{"compound": "VW₂", "space_group": "I4/mmm", "method": "DFT-PBEsol", "formation energy [eV per atom]": -0.10}
{"compound": "MnAl5", "space_group": "P-62m", "method": "hybrid DFT (HSE06)", "remark": "doubtful: it includes the strain energy of another functional's geometry", "formation energy [eV per atom]": 0.20}
{"compound": "Ni12Sn3Sb", "space_group": "P4/mmm", "method": "SOGGA", "remark": "doubtful: it includes the strain energy of another functional's geometry", "formation energy [eV per atom]": -0.27}
{"compound": "Ni₁₀Al₂SeS₃", "space_group": "Amm2", "method": "rev-vdW-DF2", "formation energy [eV per atom]": -0.49}
{"compound": "Zr₂GeSiO₈", "space_group": "C2", "method": "MACE-MPA-0 (machine-learned potential)", "formation energy [eV per atom]": -2.79}
{"compound": "Si₄SeS", "space_group": "P1̄", "method": "DFT (r2SCAN)", "remark": "doubtful: it includes the strain energy of another functional's geometry", "formation energy [eV per atom]": -0.24}
{"compound": "Ti₈Cd₃Cu", "space_group": "C2/m", "method": "optB88-vdW", "remark": "doubtful: it includes the strain energy of another functional's geometry", "formation energy [eV per atom]": -0.06}
{"compound": "AlGaSe₂", "space_group": "Cm", "method": "SCAN+rVV10", "remark": "doubtful: the cell isn't fully relaxed", "formation energy [eV per atom]": -0.72}
{"compound": "TlCdCrCl₆", "space_group": "P312", "method": "optB88-vdW", "remark": "doubtful: it includes the strain energy of another functional's geometry", "formation energy [eV per atom]": -1.33}
{"compound": "YbMn₂Ge₂", "space_group": "I4/mmm", "method": "mBEEF", "remark": "doubtful: it includes the strain energy of another functional's geometry", "formation energy [eV per atom]": -0.41}
{"compound": "Na4In4As3P", "space_group": "P1", "method": "SevenNet-l3i5 (machine-learned potential)", "formation energy [eV per atom]": -0.36}
{"compound": "FeSeO₄", "space_group": "Pmn2₁", "method": "hybrid DFT (HSE06)", "remark": "not the ground state", "formation energy [eV per atom]": -0.97}